- the reaction Ru(C2H5)(CO)* → Ru(CO)* + C2H5* on Ru(0001): optB88-vdW//rev-vdW-DF2 (remark: this method puts whole depositions too far uphill) reaction energy (each species adsorbed separately) 0.23 eV
- SiH2N(CH3)2(a) → SiHN(CH3)2(a) + H(a) on the Mo(111) facet: RPBE//rev-vdW-DF2 (remark: not checked against measurements) reaction energy (each species adsorbed separately) -0.21 eV